First-principles data

compound & symmetry & system & functional & remark & result & measured \\
\hline
monoclinic NiLi$_2$O$_3$ & C2/m & (010) face, t$_{film}$ = 8.4 Å & r2SCAN & - & largest local spin magnetic moment μ$_{spin}$ 1.873 Bohr magnetons & - \\
rhombohedral ordered GaSe$_{0.5}$S$_{0.5}$ & R3m & 2D sheet, 3 ML & MACE-MPA-0+D3(BJ) (machine-learned potential) & - & cleaving energy 0.3 J/m² & - \\
tetragonal Li$_{2}$MnSnSe$_{4}$ & No. 82 & neutral missing selenium atom, 32-atom cell & HSE06 & - & theoretical largest eigenvalue gap in the neighborhood of the Fermi level 2.197 eV; theoretical E$_{LUMO}$ − E$_{HOMO}$ 2.197 eV; total spin moment m$_s$ of the cell 0.000 Bohr magnetons; largest local spin magnetic moment μ$_{spin}$ 4.495 Bohr magnetons & undoped Li2MnSnSe4 (orthorhombic): band gap = 2.03 eV \\
Sr2Ag2In & P4/mbm & (101) surface, 9.4 Å film & PBEsol & - & γ$_{surf}$ 0.7 J/m² & - \\
TiPt7 & C2/m & Ta substituting for Ti, 1 in 4 & r2SCAN & - & ΔE$_{sub}$ 0.6 eV & - \\
tetragonal InRh$_4$Sr$_2$As$_3$ & P-4m2 & V$_\text{Rh}^{0}$ center (site 1 of 3), 30-atom host supercell & vdW-DF & - & near-Fermi-level density of states (DOS, window half-width ≈ 0.4 eV) 0.577 states/eV per atom & - \\
tetragonal Sn$_2$Mg$_6$Sr & P4/mmm & V$_\text{Sr}^{0}$ center, supercell size: 36 atoms, reference: pure elements & BEEF-vdW & doubtful: it includes the strain energy of another functional's geometry & formation energy 2.5 eV & - \\
triclinic MoCa$_2$N$_3$ & P-1 & (100) face, t$_{film}$ = 9.8 Å & HSE06 & - & average nearest-neighbor distance ⟨d$_{NN}$⟩ 2.012 Å; z$_{max}$ − z$_{min}$ of the slab's atomic positions 8.807 Å; smallest interatomic separation 1.782 Å & - \\